{"formula": "H-terminated Si(110) (one H per surface Si) after addition of 3.2 HF per nm²", "case": "recoil ejection of SiH2F from the surface, SiH2F with 1 Si-Si bond to the surface given 5.3 eV of translational energy straight out along the normal, its Si starting 0.95 Å under the highest atom, single run in a 1.25 nm² cell at 0 K", "xc": "r2SCAN molecular dynamics", "kinetic energy of the SiH2F along the normal (at 148.3 fs) [eV]": 0.39}